Simulation summary

Calculations on Co at the Ti position (CoTi) in B11 TiAu (space group No. 129) (1 out of 16) with r2SCAN yield a density of states within about 0.4 eV of the Fermi energy of 0.592 states/eV per atom, a spin polarization near the Fermi level of 2.90 %, a cell spin magnetic moment of 3.088 μ_B and a maximum site-projected spin moment of 1.950 μ_B.
Calculations on Ni at the Al position (NiAl) in tetragonal intermetallic Fe$_{2}$CoAl$_{4}$ (space group No. 139) (1 out of 16) with r2SCAN (remark: doubtful: the average over energy may be far from the value at the Fermi level itself, and can even change the other way) yield a density of states within about 0.4 eV of the Fermi energy of 0.843 states/eV per atom.
With HISS, we obtain for tetragonal intermetallic U$_{2}$Ir$_{2}$In (space group No. 127) a density of states within about 0.4 eV of the Fermi energy of 0.514 states/eV per atom, a spin polarization near the Fermi level of 14.74 % and a maximum site-projected spin moment of 1.916 μ_B.
Calculations on a neutral Hf-on-Nb antisite (HfNb) (site 2 of 3) in hexagonal hafnium niobium aluminum carbide HfNb$_{6}$AlC$_{4}$ (space group No. 187) (supercell size: 48 atoms) with HSE06 yield a density of states within about 0.4 eV of the Fermi energy of 0.343 states/eV per atom.
With r2SCAN, we obtain for a neutral Sc vacancy (5-fold site) in Sc5Fe2Cu (space group Fmmm) (32-atom cell) a density of states within about 0.4 eV of the Fermi energy of 0.941 states/eV per atom, a spin polarization near the Fermi level of -22.30 %, a cell spin magnetic moment of 7.746 μ_B and a maximum site-projected spin moment of 2.471 μ_B.
Calculations on orthorhombic intermetallic V$_{15}$W (space group No. 65) with BEEF-vdW yield a density of states within about 0.4 eV of the Fermi energy of 1.656 states/eV per atom.
Calculations on delta-AuSn (space group No. 194) with HSE06 yield a density of states within about 0.4 eV of the Fermi energy of 0.288 states/eV per atom.
With LDA, we obtain for Pb at the In position (PbIn) (4-fold site) in rhombohedral In$_{2}$Ga$_{2}$N$_{3}$As (space group No. 160) (1 out of 8) a density of states within about 0.4 eV of the Fermi energy of 0.127 states/eV per atom.
With HSE06, we obtain for Cl at the Se position (ClSe) in hexagonal zirconium titanium cobalt selenide Zr$_{3}$Ti$_{3}$CoSe$_{2}$ (space group No. 189) (25% Cl doping) a density of states within about 0.4 eV of the Fermi energy of 0.490 states/eV per atom.
Calculations on a neutral Ba-site vacancy (VBa) in orthorhombic barium palladium boride BaPd$_{4}$B (space group No. 62) (supercell size: 24 atoms) with HSE06 yield a density of states within about 0.4 eV of the Fermi energy of 0.217 states/eV per atom.
Calculations on rhombohedral intermetallic Zr$_{2}$V$_{3}$Al (space group No. 166) with HSE06 yield a density of states within about 0.4 eV of the Fermi energy of 1.157 states/eV per atom, a G$_{Hill}$ of 26.15 GPa, a Hill Young's modulus E$_{H}$ of 73.86 GPa, a C$_{11}$ of 156.2 GPa, a C$_{12}$ of 129.3 GPa and a C$_{13}$ of 124.0 GPa.
Calculations on a neutral Ga interstitial (Ga$_{\mathrm{i}}$) in cubic intermetallic MgGa$_{12}$ (space group No. 204) (supercell size: 26 atoms) with HISS yield a density of states within about 0.4 eV of the Fermi energy of 0.312 states/eV per atom.
Calculations on Zr3S (space group Cmcm) with PBEsol yield a density of states within about 0.4 eV of the Fermi energy of 0.742 states/eV per atom.
Calculations on a neutral C vacancy (next to 4 Ta and 1 Ti) in Ta3TiC3Si (space group Cm) (24-atom cell) with r2SCAN yield a density of states within about 0.4 eV of the Fermi energy of 0.358 states/eV per atom.
Calculations on Pb at the Sn position (PbSn) in triclinic intermetallic In$_{3}$SnBi (space group No. 2) (1 out of 6) with r²SCAN+rVV10 yield a density of states within about 0.4 eV of the Fermi energy of 0.383 states/eV per atom.
Calculations on Ge at the Sb position (GeSb) in rhombohedral ordered ScAs$_{0.5}$Sb$_{0.5}$ (space group No. 166) (1 out of 7) with LDA yield a density of states within about 0.4 eV of the Fermi energy of 0.264 states/eV per atom.
With vdW-DF-cx, we obtain for HfTa4C2N2 (space group C2/m) a density of states within about 0.4 eV of the Fermi energy of 0.379 states/eV per atom.
With r2SCAN, we obtain for C at the B position (CB) in monoclinic barium platinum boride Ba$_{3}$Pt$_{7}$B$_{2}$ (space group No. 12) (1 out of 6) a density of states within about 0.4 eV of the Fermi energy of 0.303 states/eV per atom.
With HSE06, we obtain for a neutral Sr-on-Ta antisite (site 1 of 2) in NaSr2Ta3O9 (space group P-3m1) (45-atom cell) (remark: doubtful: the average over energy may be far from the value at the Fermi level itself, and can even change the other way) a density of states within about 0.4 eV of the Fermi energy of 0.117 states/eV per atom.
With rVV10, we obtain for Te at the Se position (TeSe) in tetragonal titanium selenide Ti$_{3}$Se$_{2}$ (space group No. 139) (1 out of 10) a density of states within about 0.4 eV of the Fermi energy of 0.723 states/eV per atom.
Calculations on rhombohedral titanium niobium nitride Ti$_{3}$NbN (space group No. 166) with r2SCAN yield a density of states within about 0.4 eV of the Fermi energy of 0.614 states/eV per atom.
With r2SCAN, we obtain for Au at the Si position (AuSi) in tetragonal hafnium silicide Hf$_{2}$Si (space group No. 140) (1 out of 8) a density of states within about 0.4 eV of the Fermi energy of 0.570 states/eV per atom.
Calculations on trigonal Pt$_{5}$S$_{3}$Se$_{6}$Te (space group No. 156) with GFN1-xTB (tight binding) yield a density of states within about 0.4 eV of the Fermi energy of 0.294 states/eV per atom.
Calculations on Si at the Sb position (SiSb) in hexagonal zirconium ruthenium antimonide Zr$_{5}$RuSb$_{3}$ (space group No. 193) (1 out of 12) with r2SCAN yield a density of states within about 0.4 eV of the Fermi energy of 0.643 states/eV per atom.